Within HSE, Nb2WO6 [P4_2/mnm, tetragonal] is found to have a calculated smallest direct band-gap energy Eg,dir of 0.61 eV.